At the transition-state theory on HSE06-D3(BJ)//r2SCAN+rVV10 level, the reaction Cl* + BuSH → SBu* + HCl (BuSH = butanethiol) on chlorinated monoclinic HfO2(-111), with 2.3 terminal Cl and 6.9 bridging Cl per nm² (1.31 nm² cell, gas at 10 Pa) (remark: r2SCAN+rVV10 missed its lab check on sticking probabilities; includes the strain of a crowded layer) shows a common logarithm of the net per-site reaction rate in s⁻¹ at 150 °C, competition from other reactions ignored of -14.4, a common logarithm of the net per-site reaction rate in s⁻¹ at 250 °C, competition from other reactions ignored of -12.0, a common logarithm of the net per-site reaction rate in s⁻¹ at 350 °C, competition from other reactions ignored of -10.3 and a common logarithm of the net per-site reaction rate in s⁻¹ at 450 °C, competition from other reactions ignored of -9.1.